DFT results

According to DD-r2SCAN, the (Cuᵢ–Zn(Al)) defect complex in alpha-Al₂O₃ (minimum-energy configuration at every charge state) (remark: not checked against measurements) has a ΔV_rel (q = +1, EF = EV) of 14.6 Å3 and a relaxation volume in charge state +1 with the Fermi level at the conduction band minimum of 22.7 Å3.